monoclinic CoCdSb2S2 in Pm, No. 6, Se incorporated on the S sublattice (SeS) (next to 2 Cd, 1 Co and 1 Sb), sublattice concentration 1/8 | rSCAN | D(E) averaged from about 0.4 eV below to about 0.4 eV above E_F 0.254 states/eV per atom
Pa3Sb4 in I-43d, Zr substituting for Pa, 16.7% Zr | PBEsol | D(E) averaged from about 0.4 eV below to about 0.4 eV above E_F 1.885 states/eV per atom
monoclinic Pd-Ni compound PdNi in C2/m, No. 12, neutral Pd vacancy (VPd) (next to 10 Ni and 2 Pd), cell size N_atoms = 24 | r2SCAN | D(E) averaged from about 0.4 eV below to about 0.4 eV above E_F 0.959 states/eV per atom | spin polarisation near the Fermi level -64.88 % | net spin magnetization integrated over the cell 13.15 Bohr magnetons | highest spin moment of any atom 1.032 Bohr magnetons
Pd5CdAs in P4/mmm | LDA | D(E) averaged from about 0.4 eV below to about 0.4 eV above E_F 0.361 states/eV per atom
tetragonal PbSi3Ge4 in P-4m2, No. 115, neutral antisite Si on the Ge sublattice (SiGe) (next to 2 Pb and 2 Si), cell size N_atoms = 32 | PBEsol | D(E) averaged from about 0.4 eV below to about 0.4 eV above E_F 0.115 states/eV per atom
trigonal Pt-Cu-Al compound PtCuAl3 in P3m1, No. 156, Fe incorporated on the Pt sublattice (FePt), +2% (0001) epitaxial strain, dopant fraction 1/9 | r2SCAN | D(E) averaged from about 0.4 eV below to about 0.4 eV above E_F 0.195 states/eV per atom
rhombohedral Zr6CN3 in R3, No. 146, S incorporated on the N sublattice (SN) (site 3 of 3), sublattice concentration 1/9 | RPBE | D(E) averaged from about 0.4 eV below to about 0.4 eV above E_F 0.527 states/eV per atom
Zr2CSn MAX phase in P63/mmc, N substituting for C, 1 in 8 | r2SCAN | D(E) averaged from about 0.4 eV below to about 0.4 eV above E_F 0.382 states/eV per atom
HfZr4 in P-6m2 | r2SCAN | D(E) averaged from about 0.4 eV below to about 0.4 eV above E_F 0.983 states/eV per atom
AlSb (aluminum antimonide), neutral Sb vacancy (VSb) in a sheet, cell size N_atoms = 36 | PBEsol | D(E) averaged from about 0.4 eV below to about 0.4 eV above E_F 0.462 states/eV per atom
orthorhombic BaMoO3 (barium molybdenum oxide) in Cmmm, No. 65, ε_biaxial = +2%, strain plane (110) in the ordered-cell basis | SCAN | D(E) averaged from about 0.4 eV below to about 0.4 eV above E_F 0.410 states/eV per atom
β′-Ni2TiAl, neutral Ti vacancy (VTi), cell size N_atoms = 32 | r2SCAN | D(E) averaged from about 0.4 eV below to about 0.4 eV above E_F 0.724 states/eV per atom
face-centered cubic Cu | r2SCAN | D(E) averaged from about 0.4 eV below to about 0.4 eV above E_F 0.313 states/eV per atom
monoclinic Hf6ZrTiC2N6 in Pm, No. 6 | PBE | D(E) averaged from about 0.4 eV below to about 0.4 eV above E_F 0.307 states/eV per atom
tetragonal Zr4CN3 in P4/mmm, No. 123, (001) biaxial strain, ε_∥ = +2.4% | PBEsol | D(E) averaged from about 0.4 eV below to about 0.4 eV above E_F 0.316 states/eV per atom
trigonal TaNbC (tantalum niobium carbide) in P3m1, No. 156, P incorporated on the C sublattice (PC), sublattice concentration 1/9 | SCAN | D(E) averaged from about 0.4 eV below to about 0.4 eV above E_F 0.354 states/eV per atom